With r2SCAN, we obtain for the (10-12) hexagonal BaAuAs surface [#194] a surface energy of 0.6 J/m2.
Calculations on the (01-1) surface of CuVMoO6 [P-1] with r²SCAN+U+rVV10 yield a surface energy of 0.5 J/m2.